Simulation summary

r2SCAN gives monoclinic Ag2In2TeS3 [C2] a volume of 27 Å³ per atom. r²SCAN+rVV10 with the gap of HSE06, with independent particles predicts that tetragonal MgSnSb2 [I-42d] has a film's extinction coefficient k at 193 nm of 2.30, a film's refractive index n at 193 nm of 1.04 and a thickness for an optical density of 3 at 193 nm of 49 nm. r2SCAN gives the (011) surface of Y2Se [Cmcm] a surface energy of 1.0 J/m². r2SCAN gives cubic HfMn3Pd12 [Im-3m] a largest atomic moment of 4.19 μB, a magnetisation of 0.67 T, a size of the spin polarisation at Fermi level of 21 % and a lead of parallel spins over the best other order of 15.3 meV per magnetic atom.